HF-modified Si(100) (0.8 HF nm⁻² added to the bare p(2×2) buckled-dimer surface), recoil ejection of H from the surface, H bonded to 1 surface Si atom and 0.07 Å lower than the highest atom, initial velocity along the outward normal, 1.18 nm² supercell, T = 0 K / r2SCAN molecular dynamics (remark: this method missed its lab check on differences between elements' cohesive energies) / threshold recoil energy 3.57 eV / ratio of the threshold recoil energy to the frozen-atom removal energy 1.03
Cu(110) without adsorbates, recoil ejection of Cu from the surface, kick 25° from the outward normal at a random open azimuth to the Cu atom, which has 7 Cu-Cu bonds to the surface and is outermost, 0.72 nm² cell at 0 K / r2SCAN molecular dynamics (remark: this method missed its lab check on differences between elements' cohesive energies) / threshold recoil energy 6.43 eV / ratio of the threshold recoil energy to the frozen-atom removal energy 1.52
Si0.5Ge0.5(100)-(2×1), with one H on each dimer atom, then modified (H replaced by F: 3.3 per nm²), recoil ejection of F from the surface, PKA: outermost F with 1 F–Si bond to the surface, direction: outward normal, cell: 1.22 nm², temperature: 0 K / r2SCAN molecular dynamics (remark: not checked against measurements) / threshold recoil energy 6.68 eV / ratio of the threshold recoil energy to the frozen-atom removal energy 1.14
α-quartz SiO2(0001) with 9.7 geminal silanols per nm², recoil ejection of OH from the surface, surface-normal impulse toward the vacuum on all of OH, linked to the slab by 1 O–Si bond, its O located 0.01 Å below the uppermost atom, 1.44 nm² cell at 0 K / r2SCAN molecular dynamics (remark: not checked against measurements; the threshold for a recoil of one of its atoms alone could be quite different) / threshold recoil energy 7.83 eV / ratio of the threshold recoil energy to the frozen-atom removal energy 1.23
fluorinated monoclinic HfO2(001), with 7.6 bridging F per nm², recoil ejection of F from the surface, F knocked outward at 0° to the surface normal, no atom higher, 2 F-Hf bonds to the substrate, 1.06 nm² supercell at 0 K / r2SCAN molecular dynamics (remark: not checked against measurements; the fragment may still share charge with the slab where its flight was stopped) / threshold recoil energy 8.29 eV / ratio of the threshold recoil energy to the frozen-atom removal energy 1.13
fluorinated α-Al2O3(1-102), with 8.2 terminal F and 8.2 bridging F per nm², recoil ejection of AlF from the surface, kick along the outward normal to the group AlF as a whole with ligands that it shared with its neighbours, which has 5 Al-O and 2 F-Al bonds to the surface and whose Al lies 3.19 Å below the highest atom, 1.22 nm² cell at 0 K / r2SCAN molecular dynamics (remark: not checked against measurements; it passes close to another atom; the threshold for a recoil of one of its atoms alone could be quite different) / threshold recoil energy (at which the Al leaves as AlF3) 20.6 eV
initially clean TiN(100) with 2.8 F atoms added per nm², recoil ejection of F from the surface, PKA: outermost F with 1 F–Ti bond to the surface, direction: outward normal, cell: 0.71 nm², temperature: 0 K / r2SCAN molecular dynamics (remark: not checked against measurements; the fragment may still share charge with the slab where its flight was stopped) / threshold recoil energy 6.21 eV / ratio of the threshold recoil energy to the frozen-atom removal energy 1.02
β-Si3N4(0001) with 6.0 F and 6.0 NH per nm², recoil ejection of SiF from the surface, center-of-mass impulse on SiF along the outward normal, with its Si atom 1.28 Å below the highest atom and 3 Si-N bonds to the substrate, cell area 1.50 nm², T = 0 K / r2SCAN molecular dynamics (remark: not checked against measurements; the threshold for a recoil of one of its atoms alone could be quite different) / threshold recoil energy (at which the Si leaves as SiF(NH)) 21.3 eV